First-principles data

[GGA-PBEsol] Al7As2Sb5 (space group R3m, #160): atomic volume = 27.3 Å³/atom